Calculated properties

- non-crystalline InGaZnO4, O atom (neighbours Zn at 1.87 Å (which has 4 O), Zn at 1.87 Å (3 O), In at 2.05 Å (5 O); 2.54 Å from the defect) at an O vacancy (charge +2; the missing O was bonded to 1 In, 1 Ga and 1 Zn; nearest metals In at 2.1 Å, Zn at 2.2 Å, Ga at 2.4 Å, Zn at 2.9 Å and Zn at 3.0 Å): HSE06 on r2SCAN geometries (remark: such values missed their lab check; a learned potential made the glass) ¹⁷O quadrupolar coupling constant C_Q 5.39 MHz, EFG tensor asymmetry 0.28
- Mo(NH3)F4 adsorbed on the Mo/N-terminated (001) surface of β-Mo2N: optB88-vdW//rev-vdW-DF2 (remark: the same calculation in rev-vdW-DF2 missed its lab check) formation energy referenced to solid Mo and gas-phase HF, NH3 and H2 -6.64 eV